First-principles data

NaMnVCl6 (P-31c) was studied in HSE06, where its size of the largest magnetic moment inside any manganese atomic sphere equals 4.51 μB and its size of the largest magnetic moment inside any vanadium atomic sphere equals 1.77 μB.